How well do first-principles methods describe Ni2Ge (Pnma)?

Formation energy: calculated: DFT-PBE -0.298 eV/atom; SevenNet-0 (machine-learned potential) -0.327 eV/atom; DFT (LDA) -0.375 eV/atom; SevenNet-l3i5 (machine-learned potential) -0.327 eV/atom; DFT (r2SCAN) -0.258 eV/atom; DFT-PBEsol -0.37 eV/atom; PET-OMat-S (machine-learned potential) -0.303 eV/atom; the RPA on formation and cohesion (on PBEsol's orbitals) -0.28 eV/atom | measured: -26.3 kcal/mol, or -0.38 eV/atom (formation enthalpy, 298 K); -110.1 kJ/mol, or -0.3804 eV/atom (formation enthalpy); -111 kJ/mol, or -0.383 eV/atom (formation enthalpy)